{"compound": "O atom loss from gaseous TaO(NH2)2 to form Ta(NH2)2", "method": "r2SCAN-D4//ωB97X-D3(BJ)", "remark": "not checked against measurements", "bond dissociation energy at 0 K [eV]": 8.50}
{"compound": "4-layer MoS2 slab with the stacking sequence AbA/BaB/AcA/CaC", "system": "site order: bottom to top, uppercase = anion", "method": "optB86b-vdW", "remark": "not checked against measurements", "absolute VBM position (referenced to the vacuum above) [eV]": -5.558, "conduction band minimum relative to the top vacuum level [eV]": -4.549}
{"compound": "LaCl2I⁻(g) → LaCl2(g) + I⁻(g)", "method": "ωB97M-V//ωB97X-D3(BJ)", "remark": "not checked against measurements", "dissociation energy D_0 [eV]": 2.50}
{"compound": "polar Pca2₁ phase of ZrO2 with 3.12 cat.% Sr and compensating vacancies on 1.56% of O sites", "system": "single-domain (001) epitaxial film at 0% in-plane biaxial strain, single Zr31SrO63 SQS, 1 ∥ long axis, 3 ∥ polarization defined relative to the fluorite phase", "method": "r2SCAN+rVV10", "remark": "not checked against measurements", "elastic stiffness constant C11 [GPa]": 359, "elastic stiffness constant C22 [GPa]": 362, "elastic stiffness constant C33 [GPa]": 358, "elastic stiffness constant C23 [GPa]": 119, "elastic stiffness constant C13 [GPa]": 109, "elastic stiffness constant C12 [GPa]": 140}
{"compound": "a-InGaZnO4 (low density, 4.75 g/cc)", "system": "O atom (bonded to 2 In and 2 Ga; to 2 In and 1 Ga without the defect; 2.79 Å from the defect) at interstitial H (charge -1; as H on metal; nearest metals Ga at 1.6 Å, In at 2.2 Å, Zn at 3.5 Å, Zn at 3.8 Å and In at 4.0 Å)", "method": "HSE06 on r2SCAN geometries", "remark": "such values missed their lab check; a learned potential made the glass; usually not the lowest form at this charge; the sign means little, as η is near 1", "nuclear quadrupole coupling constant C_Q of ¹⁷O [MHz]": 2.84}
{"compound": "gaseous MoEtCl4⁻", "system": "triplet, anion of: tetrachloro(ethyl)molybdenum", "method": "B2GP-PLYP-D3(BJ)//ωB97X-D3(BJ)", "remark": "the singlet is spin-contaminated, so the true gap is probably about twice this", "singlet–triplet electronic energy gap (E_S − E_T) [eV]": 0.37}
{"compound": "zinc-blende GeSi", "space_group": "F-43m", "system": "Nb on Ge's site", "method": "r2SCAN with HSE06 band edges", "highest stable defect charge state [e]": 1, "lowest value of q among the stable charge states [e]": -1}
{"compound": "tetragonal Pt2YSi2", "space_group": "No. 139", "system": "r2SCAN-relaxed structure", "method": "DFT-r2SCAN", "resistivity–mean free path product for transport along a, constant-λ approximation [×10⁻¹⁶ Ω m²]": 12.7, "(ρ₀λ)_c, constant mean free path [×10⁻¹⁶ Ω m²]": 9.07, "ρλ (constant λ, from direction-averaged σ) [×10⁻¹⁶ Ω m²]": 11.2}
{"compound": "O atom adsorbed on Mo(110) at a C precoverage of 5.3 nm⁻²", "system": "A = 1.12 nm²", "method": "optB88-vdW//rev-vdW-DF2", "remark": "the same calculation in rev-vdW-DF2 missed its lab check on clean surfaces; the surface itself rearranges; the layer rearranges into a lower form than its reference", "E_form using H2O gas and H2 gas as references [eV]": -2.13, "ΔE_ads relative to the clean surface (positive = weaker adsorption) [eV]": -0.22}
{"compound": "wz-GaN:Ca,Zr with 8.33% Ca and 8.33% Zr as percentages of all cation sites", "system": "(0001) film, +2% biaxial strain, one Ga40Ca4Zr4N48 SQS, single-domain", "method": "DFT-r2SCAN", "remark": "not checked against measurements", "elastic stiffness constant C11 [GPa]": 268, "elastic stiffness constant C12 [GPa]": 107, "elastic stiffness constant C13 [GPa]": 97, "elastic stiffness constant C33 [GPa]": 262, "elastic stiffness constant C44 [GPa]": 85}
{"compound": "the reaction W(CO)6(g) + 2 SiH3CH3(g) → WSi2(s) + 6 CO(g) + 2 H2(g) + 2 CH4(g)", "method": "RPBE//rev-vdW-DF2", "remark": "this method missed its lab check, putting depositions too far uphill", "reaction energy (electronic) [eV]": 2.84, "Δ_rG at 200 °C, p_i = 1 bar for every gas [eV]": -1.73, "Δ_rG at 300 °C, p_i = 1 bar for every gas [eV]": -2.62, "Δ_rG at 400 °C, p_i = 1 bar for every gas [eV]": -3.50}
{"compound": "amorphous HfO2 with 6.7 OH per nm²", "system": "reaction HfCp2Me2 → Hf(C5H5)2Me* + Me* (HfCp2Me2 = bis(cyclopentadienyl)dimethylhafnium), 1.19 nm² cell, gas at 10 Pa", "method": "transition-state theory on rev-vdW-DF2//r2SCAN+rVV10", "remark": "this method missed its lab check on sticking probabilities; a lower path may exist; one patch of a glass that a learned potential made; with estimated vibrations", "log10[k(250 °C)/s⁻¹] for the adsorbed precursor state reacting": -1.9}
{"compound": "reaction CCl3Br(g) + e⁻ → CCl2Br⁺(g) + Cl⁻(g) + e⁻", "method": "CCSD(T)//ωB97X-D3(BJ)", "remark": "not checked against measurements", "0 K thermochemical limit for the reaction [eV]": 7.35}
{"compound": "the reaction ZnCl* → Zn* + Cl* on Rh(111)", "method": "harmonic transition-state theory on optB88-vdW//rev-vdW-DF2", "remark": "the same calculation in rev-vdW-DF2 missed its lab check on barriers", "log₁₀ of the forward rate constant k_f (s⁻¹) at 200 °C": 9.9, "log₁₀ of the forward rate constant k_f (s⁻¹) at 300 °C": 10.2, "log₁₀ of the forward rate constant k_f (s⁻¹) at 400 °C": 10.5, "log10(k_rev/s⁻¹) at 300 °C, per site at unit coverages": 9.7}
{"compound": "Cu2Al3", "space_group": "P-3m1", "system": "off-center N on Cu's site", "method": "LAK + defect scattering theory", "remark": "not checked against measurements", "Tr(Δρ_0)/(3c) (c → 0) [μΩ cm per at.%]": 31.4}
{"compound": "α-cristobalite SiO2(101) with 4.9 single silanols per nm²", "system": "band of the bend of OH bonded to Si (mixed with the Si-O stretch of OH bonded to Si; the higher in wavenumber of 2 such; one mode per cell) at the reacting site after the step O-H* + SiH2I2 → O-SiH2I* + HI, 1.6 nm² cell", "method": "rev-vdW-DF2", "remark": "such values missed their lab check in r2SCAN+rVV10; the product may have lower forms", "wave number (harmonic) [cm^-1]": 884}